First-principles data

Task: estimate the r2SCAN+D3(BJ) result for SSe5Zn6 (space group P31m).
Answer: electron effective mass m* 0.14 m0

Task: estimate the HSE12s result for PtSbSn (space group Pmn2_1).
Answer: DOS near EF (about ±0.2 eV) 0.279 states/eV per atom

Q: What does hybrid DFT (HSE06) give for B2Rh2Y (space group Fddd)?
A: The DOS near EF (about ±0.2 eV) is 0.320 states/eV per atom.

Q: What does MACE-MPA-0 (machine-learned potential) give for AlPtZn2 (space group P4/mmm)?
A: The formation enthalpy is -0.42 eV per atom.